Computed values

Compound & Space group & Case & Method & Remark & Result \\
\hline
AgHF$_{2}$ & R$\bar{3}$m & (11$\bar{2}$0) face, 3.7 Å thick layer & PBEsol & - & VBM depth below vacuum 6.46 eV \\
ordered Hf$_{0.5}$Zr$_{0.5}$W$_{2}$ & F$\bar{4}$3m & - & r²SCAN & - & DOS near E$_{F}$ (about ±0.4 eV) 0.424 states/eV per atom \\
SrCa3F8 & Pm-3m & O substituting for F, 6.25% O & PBEsol & - & total spin moment m$_{s}$ of the cell 1 Bohr magnetons; largest on-site spin moment 0.825 Bohr magnetons \\
α-Al$_{2}$O$_{3}$ & - & N on the O site ($\mathrm{N_{O}}$), 1 out of 24 & PBE & - & lattice parameter a 4.823 Å; cell parameter along the c axis 13.15 Å; ⟨d⟩ from the doped site to its 4 NNs 1.969 Å; relative change in volume per atom 0.659 % \\
Hf$_{2}$Sn$_{2}$Se$_{3}$S$_{5}$ & P1 & As on the S site ($\mathrm{As_{S}}$) (site 1 of 5), 1 out of 10 & PET-OMat-S (machine-learned potential) & doubtful: it includes the strain energy of another functional's geometry & energy of substitution 2.73 eV \\
YNbB4 & Pmmm & neutral Y-on-Nb antisite, 24-atom cell, from the pure elements & PET-OMat-S (machine-learned potential) & - & E$_{form}$ 0.64 eV \\
Sc2TaNbO8 & P2 & - & PBEsol & - & theoretical density 5.883 g/cm³; mean nearest-neighbor separation 1.948 Å; lattice parameter a 4.808 Å; b 5.673 Å; cell parameter along the c axis 5.090 Å; conventional unit cell angle β 91.30 deg \\
Sb$_{2}$Ge$_{2}$Se$_{5}$ & P$\bar{3}$m1 & - & PBE+rVV10L & doubtful: the gap is so narrow that the bands may be crossed or inverted & theoretical energy gap 0.10 eV \\
TiPdSi$_{2}$ & Pmc2$_{1}$ & - & revPBE & - & DOS near E$_{F}$ (about ±0.2 eV) 0.420 states/eV per atom \\
SnCuO$_{2}$ & P4mm & - & LDA & - & DOS near E$_{F}$ (about ±0.2 eV) 0.449 states/eV per atom; average v$_{F}$ 3.169 10⁵ m/s \\
ordered Na$_{0.25}$Li$_{1.75}$O & P$\bar{4}$3m & Cd on the Na site ($\mathrm{Cd_{Na}}$), 1 out of 4 & LAK & - & total spin moment m$_{s}$ of the cell 1 Bohr magnetons; largest on-site spin moment 0.194 Bohr magnetons \\
Ba$_{2}$AlAs & Amm2 & (010) face, 12.7 Å thick layer & PBE & - & mean nearest-neighbor separation 3.046 Å; separation of the film's two opposite outermost atomic planes 10.33 Å; minimum distance between any two atoms 2.611 Å \\